GeBi₂Te₄, two-dimensional structure, uniaxial strain of +2% parallel to the shortest primitive vector
functional: PBEsol
electron affinity: 4.36 eV